DFT results

According to r²SCAN on r²SCAN+rVV10 geometries, a C atom (bonded to O and W; one of 5 alike) of intact adsorbed W(CO)6 on hydroxylated m-HfO2(-111) slab with 2.3 singly coordinated and 2.3 bridge-bonded OH groups per nm² of surface (coverage = 0.76/nm2) (remark: a bond of the surface opens) has a Bader atomic charge q(C) in the electronic ground state of 0.75 e, a net Bader charge of the core-ionized carbon atom, core-hole charge included of 0.17 e, a Bader electrons gained by the adsorbate upon core-hole creation (overestimates the charge transfer) of 0.18 and a CLS_max − CLS_min for C 1s over like atoms (initial state) of 0.52 eV. At the r²SCAN on r²SCAN+rVV10 geometries level, a C atom (bonded to 3 H and O) of intact adsorbed MeOH on SiO2 (amorphous, dried, strained and exposed Si, free OH: 1.4/nm²) (coverage = 0.69/nm2) (remark: one small patch, and a learned potential made the glass; the surface is metastable, as it has a lower form) shows a Bader atomic charge q(C) in the electronic ground state of 0.38 e, a net Bader charge of the core-ionized carbon atom, core-hole charge included of -0.60 e and a Bader electrons gained by the adsorbate upon core-hole creation (overestimates the charge transfer) of 0.12. At the r²SCAN on r²SCAN+rVV10 geometries level, a C atom (bonded to 2 H, N and C; C-N 1.48 Å, C-C 1.54 Å) of intact adsorbed trimethyl(pyrrolidino)silane on O(2×2)/Ru(0001) surface with hcp-site O at 1/4 ML coverage (coverage = 0.99/nm2) (remark: the hole is probably overscreened in this small cell) shows a net Bader charge of the core-ionized carbon atom, core-hole charge included of -0.75 e and a Bader electrons gained by the adsorbate upon core-hole creation (overestimates the charge transfer) of 0.37. According to r²SCAN on r²SCAN+rVV10 geometries, a C atom (bonded to 3 H and F) of intact adsorbed CH3F on amorphous Al2O3 with a surface OH density of 7.2 nm⁻² (coverage = 0.90/nm2) (remark: one small patch, and a learned potential made the glass; the surface is metastable, as it has a lower form) has a Bader atomic charge q(C) in the electronic ground state of 0.41 e. According to r²SCAN, a pair made of phosphorus replacing silicon and a vacancy on the carbon sublattice (P_Si–V_C) in 4H-SiC (4H host, complex of charge +1 spanning the C site (4 Si atoms 1.88–1.90 Å away) and the Si site (4 C atoms 1.89–1.90 Å away)) (remark: the vacancy's electrons may be shared out unevenly) has an avg. Bader charge (3 C sites, 2.4 Å from defect center) of -2.47 e, an avg. Bader charge (3 Si sites, 2.4 Å from defect center) of 2.16 e, an avg. Bader charge (6 C sites, 3.2 Å from defect center) of -2.68 e and an avg. Bader charge (3 Si sites, 3.2 Å from defect center) of 2.72 e. According to r²SCAN on r²SCAN+rVV10 geometries, a C atom (bonded to O and W, and to Si of the surface) of intact adsorbed W(CO)6 on bare Si(100), with buckled dimers (p(2×2)) (coverage 0.85 per nm²) (remark: at best metastable, as a reacted form is lower; less sure, as electrons probably drifted into a level that the hole pulls down) has a net Bader charge of the core-ionized carbon atom, core-hole charge included of -0.58 e and a Bader electrons gained by the adsorbate upon core-hole creation (overestimates the charge transfer) of 0.45. At the r²SCAN on r²SCAN+rVV10 geometries level, a C atom (bonded to O and 2 C; C-O 1.31 Å, C-C 1.36 to 1.52 Å) of gaseous hexafluoroacetylacetone (enol) (Hhfac) (isolated molecule) shows a Bader atomic charge q(C) in the electronic ground state of 0.69 e and a net Bader charge of the core-ionized carbon atom, core-hole charge included of -0.42 e. At the r²SCAN on r²SCAN+rVV10 geometries level, a C atom (in C9H17HfN2; bonded to 3 H and N; one of 4 alike) of the adsorbed product of the step N-H* + HfCp(NMe2)3 → N-Hf(C5H5)(NMe2)2* + HNMe2 on β-Si3N4(0001) termination carrying 6.0 NH2 + 6.0 NH per nm² (coverage = 0.67/nm2) (remark: the product may have lower forms) shows a Bader atomic charge q(C) in the electronic ground state of 0.33 e, a net Bader charge of the core-ionized carbon atom, core-hole charge included of -0.77 e, a Bader electrons gained by the adsorbate upon core-hole creation (overestimates the charge transfer) of 0.11 and a CLS_max − CLS_min for C 1s over like atoms (initial state) of 0.33 eV. At the r²SCAN on r²SCAN+rVV10 geometries level, a C atom (bonded to O and S, and to 2 Ru of the surface) of intact adsorbed COS on pristine RuAl(110) (coverage = 1.00/nm2) (remark: at best metastable, as a reacted form is lower) shows a Bader atomic charge q(C) in the electronic ground state of 0.34 e, a net Bader charge of the core-ionized carbon atom, core-hole charge included of -0.41 e and a Bader electrons gained by the adsorbate upon core-hole creation (overestimates the charge transfer) of 1.05. At the r²SCAN on r²SCAN+rVV10 geometries level, a C atom (in C5H5; bonded to H and 2 C, and to 2 Mo of the surface; one of 4 alike) of the adsorbed product of the step RuCp2 → Ru(C5H5)* + C5H5* on clean Mo(110) (coverage = 0.89/nm2) (remark: the product may have lower forms) shows a Bader atomic charge q(C) in the electronic ground state of -0.29 e, a net Bader charge of the core-ionized carbon atom, core-hole charge included of -1.21 e, a Bader electrons gained by the adsorbate upon core-hole creation (overestimates the charge transfer) of 0.85 and a CLS_max − CLS_min for C 1s over like atoms (initial state) of 0.24 eV. At the r²SCAN on r²SCAN+rVV10 geometries level, a C atom (bonded to H, 2 C and Mg; C-C 1.39 to 1.47 Å, C-Mg 2.56 Å) of intact adsorbed MgCp2 on amorphous InGaZnO4 with a surface OH density of 6.9 nm⁻² (coverage = 0.86/nm2) (remark: one small patch, and a learned potential made the glass; the surface is metastable, as it has a lower form; partly dissociated, with a bond stretched by over 18%; a bond of the surface opens) shows a Bader atomic charge q(C) in the electronic ground state of -0.16 e, a net Bader charge of the core-ionized carbon atom, core-hole charge included of -1.29 e and a Bader electrons gained by the adsorbate upon core-hole creation (overestimates the charge transfer) of 0.19. According to r²SCAN on r²SCAN+rVV10 geometries, a C atom (bonded to 3 H and Ga; one of 3 alike) of intact adsorbed GaMe3 on AlN(0001) with NH2 (θ = 3/4) and NH3 (θ = 1/4) coadsorbed on separate top-layer Al atoms (coverage = 1.00/nm2) (remark: the slab has an unscreened polarization field) has a Bader atomic charge q(C) in the electronic ground state of -0.38 e, a net Bader charge of the core-ionized carbon atom, core-hole charge included of -1.21 e, a Bader electrons gained by the adsorbate upon core-hole creation (overestimates the charge transfer) of 0.11 and a CLS_max − CLS_min for C 1s over like atoms (initial state) of 0.15 eV. At the r²SCAN on r²SCAN+rVV10 geometries level, a C atom (in C4H10Ga; bonded to 2 H, C and Ga) of reacted GaEt3 (split into C4H10Ga (on W) and C2H5 (on W)) on clean W(110) (coverage = 0.88/nm2) (remark: other products may be lower) shows a Bader atomic charge q(C) in the electronic ground state of -0.30 e, a net Bader charge of the core-ionized carbon atom, core-hole charge included of -1.15 e and a Bader electrons gained by the adsorbate upon core-hole creation (overestimates the charge transfer) of 0.69. At the r²SCAN on r²SCAN+rVV10 geometries level, a C atom (bonded to H, 2 C and Ru; one of 7 alike) of intact adsorbed Ru(EtCp)2 on clean Ir(111) (coverage = 0.98/nm2) (remark: partly dissociated, with a bond stretched by over 18%; at best metastable, as a reacted form is lower) shows a Bader atomic charge q(C) in the electronic ground state of -0.06 e, a net Bader charge of the core-ionized carbon atom, core-hole charge included of -1.21 e, a Bader electrons gained by the adsorbate upon core-hole creation (overestimates the charge transfer) of 0.59 and a CLS_max − CLS_min for C 1s over like atoms (initial state) of 0.32 eV.